Calculations on adsorbed AlFI2 on Al/Ni-terminated NiAl(110) with detailed balance with unit sticking on RPBE//rev-vdW-DF2 (remark: the same calculation in rev-vdW-DF2 missed its lab check on binding energies; a bond is so stretched that an adsorbate may be little more than its pieces; some starts fell apart, so it may be short-lived) yield a log10 of the desorption rate constant in s⁻¹ (200 °C) of 7.1, a log10 of the desorption rate constant in s⁻¹ (300 °C) of 8.9 and a log10 of the desorption rate constant in s⁻¹ (400 °C) of 10.1. Calculations on BHF2* on Ir(211) with detailed balance with unit sticking on optB88-vdW//rev-vdW-DF2 (remark: the same calculation in rev-vdW-DF2 missed its lab check on binding energies; some starts fell apart, so it may be short-lived) yield a log10 of the desorption rate constant in s⁻¹ (200 °C) of 12.1, a log10 of the desorption rate constant in s⁻¹ (300 °C) of 12.4 and a log10 of the desorption rate constant in s⁻¹ (400 °C) of 12.6. With detailed balance with unit sticking on r²SCAN+rVV10//rev-vdW-DF2, we obtain for cyclo[CH2CH2CH2CH2CHCH] adsorbed on Ru(0001) (remark: the same calculation in rev-vdW-DF2 missed its lab check on binding energies) a log10 of the desorption rate constant in s⁻¹ (200 °C) of -2.0, a log10 of the desorption rate constant in s⁻¹ (300 °C) of 1.3 and a log10 of the desorption rate constant in s⁻¹ (400 °C) of 3.7. With detailed balance with unit sticking on rev-vdW-DF2, we obtain for MoO2I2 adsorbed on Mo(111) (remark: this method missed its lab check on binding energies; a bond is so stretched that an adsorbate may be little more than its pieces; some starts fell apart, so it may be short-lived) a log10 of the desorption rate constant in s⁻¹ (200 °C) of -58.4, a log10 of the desorption rate constant in s⁻¹ (300 °C) of -45.0 and a log10 of the desorption rate constant in s⁻¹ (400 °C) of -35.6. Calculations on CH3OH surface species on a CoSi2(111) slab with silicon termination with detailed balance with unit sticking on r²SCAN+rVV10//rev-vdW-DF2 (remark: the same calculation in rev-vdW-DF2 missed its lab check on binding energies) yield a log10 of the desorption rate constant in s⁻¹ (200 °C) of 9.3, a log10 of the desorption rate constant in s⁻¹ (300 °C) of 10.4 and a log10 of the desorption rate constant in s⁻¹ (400 °C) of 11.1. Calculations on MoOI4 adsorbed on Si-terminated Mo3Si(110) with detailed balance with unit sticking on RPBE//rev-vdW-DF2 (remark: the same calculation in rev-vdW-DF2 missed its lab check on binding energies) yield a log10 of the desorption rate constant in s⁻¹ (200 °C) of -3.9, a log10 of the desorption rate constant in s⁻¹ (300 °C) of 0.0 and a log10 of the desorption rate constant in s⁻¹ (400 °C) of 2.7. With detailed balance with unit sticking on rev-vdW-DF2, we obtain for CH3NCH2* on W(110) (remark: this method missed its lab check on binding energies) a log10 of the desorption rate constant in s⁻¹ (200 °C) of -11.9, a log10 of the desorption rate constant in s⁻¹ (300 °C) of -6.8 and a log10 of the desorption rate constant in s⁻¹ (400 °C) of -3.1. Calculations on CF4* on Rh(211) with detailed balance with unit sticking on optB88-vdW//rev-vdW-DF2 (remark: the same calculation in rev-vdW-DF2 missed its lab check on binding energies) yield a log10 of the desorption rate constant in s⁻¹ (200 °C) of 12.3, a log10 of the desorption rate constant in s⁻¹ (300 °C) of 12.6 and a log10 of the desorption rate constant in s⁻¹ (400 °C) of 12.8. With detailed balance with unit sticking on rev-vdW-DF2, we obtain for SiH3CH3* on Cu(111) (remark: this method missed its lab check on binding energies) a log10 of the desorption rate constant in s⁻¹ (200 °C) of 11.7, a log10 of the desorption rate constant in s⁻¹ (300 °C) of 12.4 and a log10 of the desorption rate constant in s⁻¹ (400 °C) of 12.8. With detailed balance with unit sticking on optB88-vdW//rev-vdW-DF2, we obtain for AlH(CH3)2 surface species on an Al3Ta(110) slab with aluminum termination (remark: the same calculation in rev-vdW-DF2 missed its lab check on binding energies) a log10 of the desorption rate constant in s⁻¹ (200 °C) of 1.5, a log10 of the desorption rate constant in s⁻¹ (300 °C) of 4.4 and a log10 of the desorption rate constant in s⁻¹ (400 °C) of 6.4. Calculations on CH2NH adsorbed on Si-terminated tetragonal MoSi2(112) with detailed balance with unit sticking on RPBE//rev-vdW-DF2 (remark: the same calculation in rev-vdW-DF2 missed its lab check on binding energies) yield a log10 of the desorption rate constant in s⁻¹ (200 °C) of 6.4, a log10 of the desorption rate constant in s⁻¹ (300 °C) of 8.3 and a log10 of the desorption rate constant in s⁻¹ (400 °C) of 9.6. Calculations on TiF4 surface species on an Al3Ti(110) slab with aluminum termination with detailed balance with unit sticking on optB88-vdW//rev-vdW-DF2 (remark: the same calculation in rev-vdW-DF2 missed its lab check on binding energies) yield a log10 of the desorption rate constant in s⁻¹ (200 °C) of -8.1, a log10 of the desorption rate constant in s⁻¹ (300 °C) of -3.7 and a log10 of the desorption rate constant in s⁻¹ (400 °C) of -0.6. Calculations on adsorbed CH3NC(CH3)NCH2 on Co/Si-terminated CoSi(100) with detailed balance with unit sticking on RPBE//rev-vdW-DF2 (remark: the same calculation in rev-vdW-DF2 missed its lab check on binding energies) yield a log10 of the desorption rate constant in s⁻¹ (200 °C) of 0.9, a log10 of the desorption rate constant in s⁻¹ (300 °C) of 4.1 and a log10 of the desorption rate constant in s⁻¹ (400 °C) of 6.3. With detailed balance with unit sticking on rev-vdW-DF2, we obtain for cyclo[CH2CH2CH2CH2CHCH] adsorbed on Si-terminated TiSi(210) (axes b < c < a) (remark: this method missed its lab check on binding energies) a log10 of the desorption rate constant in s⁻¹ (200 °C) of 8.1, a log10 of the desorption rate constant in s⁻¹ (300 °C) of 9.5 and a log10 of the desorption rate constant in s⁻¹ (400 °C) of 10.4. Calculations on SiClI3 adsorbate on PtSi(011) with Si termination, indexed with axes b < a < c with detailed balance with unit sticking on r²SCAN+rVV10//rev-vdW-DF2 (remark: the same calculation in rev-vdW-DF2 missed its lab check on binding energies; a pose with a barely broken bond is lower; some starts fell apart, so it may be short-lived) yield a log10 of the desorption rate constant in s⁻¹ (200 °C) of 9.9, a log10 of the desorption rate constant in s⁻¹ (300 °C) of 11.1 and a log10 of the desorption rate constant in s⁻¹ (400 °C) of 11.9. Calculations on POF3 adsorbed on Co(0001) with detailed balance with unit sticking on optB88-vdW//rev-vdW-DF2 (remark: the same calculation in rev-vdW-DF2 missed its lab check on binding energies; some starts fell apart, so it may be short-lived) yield a log10 of the desorption rate constant in s⁻¹ (200 °C) of 11.8, a log10 of the desorption rate constant in s⁻¹ (300 °C) of 12.4 and a log10 of the desorption rate constant in s⁻¹ (400 °C) of 12.7. Calculations on Si2H6 on the Si/Ti-terminated C54 TiSi2(131) surface (a < b < c setting) with detailed balance with unit sticking on RPBE//rev-vdW-DF2 (remark: the same calculation in rev-vdW-DF2 missed its lab check on binding energies) yield a log10 of the desorption rate constant in s⁻¹ (200 °C) of 9.9, a log10 of the desorption rate constant in s⁻¹ (300 °C) of 11.1 and a log10 of the desorption rate constant in s⁻¹ (400 °C) of 11.9. Calculations on (CH3)2NNH2 adsorbed on the nitrogen-terminated (10-11) face of epsilon-phase TaN with detailed balance with unit sticking on optB88-vdW//rev-vdW-DF2 (remark: the same calculation in rev-vdW-DF2 missed its lab check on binding energies) yield a log10 of the desorption rate constant in s⁻¹ (200 °C) of -3.9, a log10 of the desorption rate constant in s⁻¹ (300 °C) of -0.1 and a log10 of the desorption rate constant in s⁻¹ (400 °C) of 2.5. With detailed balance with unit sticking on rev-vdW-DF2, we obtain for c-CH2CH2CH2CHCH on IrAl(110) with mixed Al/Ir termination (remark: this method missed its lab check on binding energies) a log10 of the desorption rate constant in s⁻¹ (200 °C) of 3.6, a log10 of the desorption rate constant in s⁻¹ (300 °C) of 6.0 and a log10 of the desorption rate constant in s⁻¹ (400 °C) of 7.8. With detailed balance with unit sticking on rev-vdW-DF2, we obtain for adsorbed Al(C2H5)Cl2 on Al/Rh-terminated RhAl(110) (remark: this method missed its lab check on binding energies) a log10 of the desorption rate constant in s⁻¹ (200 °C) of -2.8, a log10 of the desorption rate constant in s⁻¹ (300 °C) of 0.7 and a log10 of the desorption rate constant in s⁻¹ (400 °C) of 3.0. With detailed balance with unit sticking on optB88-vdW//rev-vdW-DF2, we obtain for c-[CH(SiI3)CHCHCHCH] adsorbed on NbSi2(10-12) with Si termination (remark: the same calculation in rev-vdW-DF2 missed its lab check on binding energies) a log10 of the desorption rate constant in s⁻¹ (200 °C) of 4.4, a log10 of the desorption rate constant in s⁻¹ (300 °C) of 7.2 and a log10 of the desorption rate constant in s⁻¹ (400 °C) of 9.0. With detailed balance with unit sticking on r²SCAN+rVV10//rev-vdW-DF2, we obtain for adsorbed SiCl3F on Ni/Si-terminated NiSi(111) (remark: the same calculation in rev-vdW-DF2 missed its lab check on binding energies) a log10 of the desorption rate constant in s⁻¹ (200 °C) of 12.3, a log10 of the desorption rate constant in s⁻¹ (300 °C) of 12.8 and a log10 of the desorption rate constant in s⁻¹ (400 °C) of 13.2. Calculations on CH2NH* on Al-terminated θ-CuAl2(001) with detailed balance with unit sticking on rev-vdW-DF2 (remark: this method missed its lab check on binding energies) yield a log10 of the desorption rate constant in s⁻¹ (200 °C) of -8.3, a log10 of the desorption rate constant in s⁻¹ (300 °C) of -3.8 and a log10 of the desorption rate constant in s⁻¹ (400 °C) of -0.6.